Computed values

Calculations on the initial uptake of GeH4 with no inhibitor on bare Si0.5Ge0.5(100), with buckled dimers (p(2×2)) versus amorphous SiO2 with 4.1 OH per nm² (precursor at 10 Pa) with transition-state theory on rev-vdW-DF2//r²SCAN+rVV10 (no better than guessing on published processes) (remark: this method missed its lab check on sticking probabilities; first steps on ideal surfaces, not a film's selectivity; one patch of a glass that a learned potential made; the limits are for a further step that takes 1 s or no time; the reference surface relaxed to a lower form; the slab has a lower form; this approach missed its lab check on selectivity; uptake on bare SiGe may be too low) yield a common logarithm of the uptake rate on the bare SiGe surface normalized to that on SiO2 (lower limit, 400 °C) of 8.7, a common logarithm of the uptake rate on the bare SiGe surface normalized to that on SiO2 (lower limit, 500 °C) of 6.0, a common logarithm of the uptake rate on the bare SiGe surface normalized to that on SiO2 (lower limit, 600 °C) of 4.0, an upper limit of log10 S at 400 °C (S = uptake rate on bare SiGe divided by that on SiO2) of 10.1, an upper limit of log10 S at 500 °C (S = uptake rate on bare SiGe divided by that on SiO2) of 8.9 and an upper limit of log10 S at 600 °C (S = uptake rate on bare SiGe divided by that on SiO2) of 7.9.